At the rev-vdW-DF2 level, an ordered monolayer of the carboxylic acid C11H5F17O2 (R-COOH → RCOO* + ½ H2, R = 1H,1H,2H,2H-perfluorodecyl) on adsorbate-free TiN(100) (3.74 molecules per nm², 2 per cell) shows a N$_{gauche}$ in the tails of 0 per cell, a mean count of surface attachment bonds of 2 per molecule and a mean molecule–substrate oxygen–titanium bond distance of 2.08 angstrom.
At the PBEsol Born charges level, the cell's unreacted O-H bonds (3, held in place) around the step O-H* + O-SiCl3* → (O)2SiCl2* + HCl (earlier: SiCl4 binds at O-H and loses Cl as HCl) on a-SiO$_2$ (4.1 OH/nm²) (1.5 nm² cell) (remark: not checked against measurements; one small patch, and a learned potential made the glass; the product may have lower forms; rough, from few k-points) shows a total stretching-mode intensity I$_{IR}$ after the reaction step (surface-normal field) of 97 km/mol.
According to HSE06, wurtzite AlN with Ca on 4.17% of the cation sites and Ti on 4.17% of the cation sites (stress-free, one quasi-random Al44Ca2Ti2N48 cell) (remark: the same calculation in r2SCAN+rVV10 missed its lab check) has an electromechanical coupling factor kt² of 8.2 %.
According to rev-vdW-DF2, cleavage of iodine from surface-bound SiFI, with SiF and I both staying adsorbed, on CoSi$_2$(111) terminated by silicon (remark: this method missed its lab check) has a forward barrier E$_a$,fwd, referenced to the adsorbed reactant of 0.34 eV.
At the PBEsol ΔSCF on r²SCAN+rVV10 geometries level, a Co atom (in C5H5Co; bonded to 5 C, and to 4 Mo of the surface) of the adsorbed product of the step Co(C5H5)(CO)* → Co(C5H5)* + CO* (earlier: CoCp(CO)2 dissociates at its bond to CO) on adsorbate-free Mo(110) (coverage 0.89 per nm²) (remark: its lab check passed, but had no case like this; its calibration, in a metal, may not carry over; the product may have lower forms; less sure for a transition metal in a compound) shows a Co 2p3/2 core-level binding energy (CLBE, Fermi-level reference, aligned to one measured peak) of 778.67 eV.
According to PBEsol on r²SCAN geometries, Ru diffusion via vacancies in NbC (Fm-3m, No. 225) (on C's site, paired with a vacancy of C) (remark: not checked against measurements; the ideal crystal is unstable in this method) has a solute–vacancy binding enthalpy at 0 K (positive when the pair is bound) of 0.04 eV.
At the r²SCAN+rVV10 level, wurtzite AlN with As on 8.33% of the anion sites (stress-free, Al48N44As4 cell, single domain) shows a clamped-ion piezoelectric stress constant e33 of -0.45 C/m², an e33 − e33^(0), with e33^(0) the clamped-ion term of 1.84 C/m² and a clamped-ion elastic modulus C33 of 441 GPa.
According to DD-RSH-CAM, the point defect $\mathrm{W_{i}}$ in YAG (Y$_3$Al$_5$O$_{12}$) (remark: a lower state may be missing; spin-orbit coupling matters here, and is left out; less sure for a partly filled d or f shell; the host's gap may be too wide; this method missed its lab check) has a (5+/4+) level relative to the valence band maximum of 3.16 eV, a (5+/4+) level's depth below the conduction band minimum of 4.93 eV, a (4+/3+) level relative to the valence band maximum of 4.29 eV, a (4+/3+) level's depth below the conduction band minimum of 3.80 eV, a (3+/2+) level relative to the valence band maximum of 5.68 eV and a (3+/2+) level's depth below the conduction band minimum of 2.41 eV.
According to harmonic transition-state theory on RPBE//rev-vdW-DF2, splitting of surface-bound SiCl$_3$OC(CH$_3$)(CHC(CH$_3$)(O)) into acac* and SiCl$_3$* on the Co/Si-terminated (100) facet of CoSi (acac: acetylacetonate) (remark: only an estimate, as no saddle converged) has a log10 of the backward rate constant in site⁻¹ s⁻¹ at 300 °C and unit coverages of -0.9 and a log10 γ at 300 °C, γ = reaction probability per gas-surface collision of -13.2.
At the HSE06 level, the point defect $\mathrm{W_{Hf}}$ in baddeleyite-type HfO$_2$ (remark: a charge may not be stable; a further charge may be stable) shows a lowest stable charge state of -2 e.
According to ωB97M-V/SMD//B3LYP-D4 with no outer waters, the aqueous equilibrium [MoO(O2)2(H2O)2] + H2O2 ⇌ [MoO(H2O2)(O2)2(H2O)] + H2O (ligand, in any protonation state: peroxide) (remark: not checked against measurements, and ωB97M-V/SMD's mean absolute error on binding constants is 8.1 log units) has a log K$_{eq}$ at 25 °C of -3.1 and a standard reaction free energy ΔG° at 25 °C of 17.8 kJ mol⁻¹.
According to ωB97M-V//ωB97X-D3(BJ), the gas-phase dissociation B(iPr)Cl2⁺ → BCl2 + iPr⁺ (remark: not checked against measurements) has a ΔE$_{diss}$(0 K) of 1.66 eV.
At the HISS level, the point defect $\mathrm{Ru_{Al}}$ in w-AlN (net spin 1 μB at charge 0 and 2 μB at charge -1) (remark: the spin is unsure; such values missed their lab check) shows a relaxation energy in charge state 0, from the equilibrium geometry of charge state -1 of 0.79 eV, a mean number of phonons emitted (Huang–Rhys factor) on relaxing in charge state 0 from the charge -1 geometry of 10, a ħΩ (charge 0, 0/-1 configuration coordinate) of 70 meV, a relaxation energy in charge state -1, from the equilibrium geometry of charge state 0 of 0.81 eV, a mean number of phonons emitted (Huang–Rhys factor) on relaxing in charge state -1 from the charge 0 geometry of 11 and a ħΩ (charge -1, 0/-1 configuration coordinate) of 67 meV.
At the r2SCAN level, an O atom (bonded to 2 In and 1 Ga; 3.39 Å from the defect) at an O vacancy (charge +2; the missing O was bonded to 1 In and 3 Zn; nearest metals Zn at 2.2 Å, In at 2.3 Å, Zn at 2.5 Å, Zn at 2.5 Å and Zn at 3.4 Å) in amorphous mixed oxide of indium, gallium and zinc in the atomic proportions 3:1:2 (remark: such values missed their lab check; a learned potential made the glass) shows a ¹⁷O quadrupole coupling constant (C_Q) of 5.10 MHz and an electric field gradient asymmetry parameter of 0.17.
According to PBE0-D3(BJ)//ωB97X-D3(BJ), the gas-phase dissociative electron attachment e⁻ + ZnEt(iBu) → Zn(iBu) + C2H5⁻ (remark: not checked against measurements) has a thermodynamic threshold energy at 0 K of 3.08 eV.
According to r²SCAN+rVV10, AlMe2Cl adsorbed on bare α-Al2O3(1-102) (coverage 0.82 per nm², intact) has a Bader charge on the adsorbate (net, positive for electron loss) of 0.05 e and a vacuum-level change caused by the adsorbate of 0.32 eV.